Simulation summary

When the reaction Ru(tmm)(CO)3 → Ru(tmm)(CO)2* + CO* (Ru(tmm)(CO)3 = tricarbonyl(trimethylenemethane)ruthenium) at a full inhibitor layer of (dimethylamino)trimethylsilane (bound by SiMe3(NMe2) → SiC3H9* + C2H6N*; 1.3 per nm²) on clean C54-TiSi2(001) (surface cell area 1.57 nm²) is calculated with r2SCAN+rVV10 (remark: not checked against measurements; the inhibitors move aside, over an unknown barrier; the slab has a lower form), the ΔE_rxn (separated reactants → adsorbed products) is -1.16 eV.

When Cr hopping between interstitial positions in IGZO in P2/m (with its cations ordered, path: the lowest for long-range travel along one line, charge +3) is calculated with r2SCAN (remark: depends on the cell's size; not checked against measurements), the migration barrier Em is 1.29 eV.

We ran HSE06 on a near-interface hydrogen interstitial in SiO2/4H-SiC(1-100) (2.0 Å into the 4H-SiC from interface 1, bonded to 1 C + 1 Si at charge +1, bonded to 1 C at charge -1) (remark: one site in one model; this method missed its lab check) and found that its Fermi-contact term A_iso for Si-29, atom of highest spin density, q = 0 is -499.4 MHz.

We ran PBE0-D3(BJ)//ωB97X-D3(BJ) on the gas-phase dissociative ionization e⁻ + GaCl2(NEt2) → GaCl2⁺ + NEt2 + 2 e⁻ (remark: not checked against measurements) and found that its 0 K thermochemical threshold energy is 11.16 eV.

When HF* → F* + H* on F-precovered Ir(111) (13.6 F atoms/nm²) (supercell area of 1.03 nm²) is calculated with rev-vdW-DF2 (remark: this method missed its lab check on clean surfaces' barriers; only an estimate, as no saddle converged; a reactant or product has no intact minimum), the reverse barrier height, Eb,rev, from products at infinite separation on the surface is 1.03 eV, the transition-state energy relative to the gas-phase reactant is 0.91 eV and the ΔΔE_TS (covered − clean, each vs. gas phase) is 0.57 eV.

We ran RPBE on rescaled PBEsol geometries on the step along [011] on the (100) surface of TiN in Fm-3m (unreconstructed, one layer high, from the vicinal (7 -1 1) surface with terraces 10.4 Å wide, second lowest-energy edge termination in PBEsol at midway chemical potentials, whose least coordinated atom is Ti with 3 neighbours, with 0.5 fewer N atoms per period than the crystal and its terraces would have) (remark: such dipoles came out smaller than the few measured ones) and found that its step-edge dipole p_step per unit cell along the step (positive if the work function drops) is -0.220 D.

We ran r2SCAN on fcc Rh Σ9 (221)[1-10] symmetrical tilt grain boundary with W impurity (X_Rh substitutional at the GB, distance to GB plane 3.6 Å, one X atom per 0.87 nm²) (remark: this method missed its lab check) and found that its solute segregation energy, referenced to a substitutional site in bulk Rh (negative values favour segregation) is -0.17 eV.

When NH2NH* → NH2* + NH* on Mo(321) is calculated with rev-vdW-DF2 (remark: this method missed its lab check), the barrier height from the adsorbed reactant to the transition state is 0.48 eV.

When the reaction O-H* + Hf(NEtMe)4 → O-Hf(NEtMe)3* + HNEtMe (Hf(NEtMe)4 = tetrakis(ethylmethylamido)hafnium) at a full inhibitor layer of butanethiol (bound by BuSH + OH* → C4H9S* + H2O; 3.3 per nm²) on OH-terminated amorphous HfO2 (6.7 OH nm⁻²) (surface cell area 1.19 nm², p = 10 Pa) is calculated with transition-state theory on rev-vdW-DF2//r2SCAN+rVV10 (remark: not checked against measurements; from a constrained structure, not a true saddle; one patch of a glass that a learned potential made; with estimated vibrations), the log10 k_fwd (k_fwd in s⁻¹, adsorbed reactant) at 250 °C is -5.1.

We ran optB88-vdW//r2SCAN+rVV10 on the reaction O-H* + RuO4 → O-RuO3(OH)* at a full inhibitor layer of acetic acid (bound by AcOH + OH* → C2H3O2* + H2O; 3.4 per nm²), less one molecule per cell, on amorphous SiO2 with 4.1 OH per nm² (1.45 nm² cell) (remark: not checked against measurements; one patch of a glass that a learned potential made; the slab has a lower form) and found that its transition-state energy relative to the separated reactants is 0.74 eV, its transition-state energy relative to the adsorbed state is 1.30 eV, its shift of the transition-state energy by the inhibitor, inhibited less uninhibited surface, each at its best site is 0.21 eV and its ΔE_rxn (separated reactants → adsorbed products) is 0.51 eV.

We ran r2SCAN-D4//ωB97X-D3(BJ) on the dissociation of an isolated PHCl molecule into PH and Cl⁻ upon capture of a free electron (remark: not checked against measurements) and found that its 0 K thermochemical threshold energy is -0.19 eV.

We ran r2SCAN+rVV10 on paired Sr_Hf and V_O at the 180° DW on (100) in o-HfO2 (Pca2_1) (with the tetragonal pattern reversed and the polar layers in register, charge 0, defect at (0, 0, 0) and (0.25, -0.25, 0.25) of the non-polar parent's cell, 3-fold O site, one defect per 51 Å² of wall) and found that its shortest bond length of Sr at its most favorable position at the domain wall is 2.24 Å, its QB(Sr), lowest-energy site at the wall is 1.58 e, its d_min(Sr) in the preferred domain is 2.22 Å and its Bader charge on Sr in the energetically favored domain is 1.57 e.